Formula & Case & Theory & Remark & Excess energy over a mechanical mixture of 0.25 perovskite BaTiO$_3$ and 0.75 perovskite CaTiO$_3$ [meV per formula unit] \\
\hline
Ca-doped BaTiO$_3$ perovskite (6 Ca replacing Ba per 8 f.u.) & disorder modeled by one quasirandom supercell at zero stress & LDA & not checked against measurements; the perovskite cell's tilts and polarity may come from its cation order & 128.1 \\